First-principles data

According to HSE06 ΔSCF on r2SCAN geometries, the nearest metal to an H on metal at an O vacancy holding one H (charge +1) in amorphous In-Ga-Zn-O (In:Ga:Zn = 1:3:2) (remark: not checked against measurements; a learned potential made the glass; some sites include a lasting rearrangement of the glass) has a Ga 2p binding energy shift scatter (1σ, 18 sites where the selected atom is Ga) of 0.28 eV.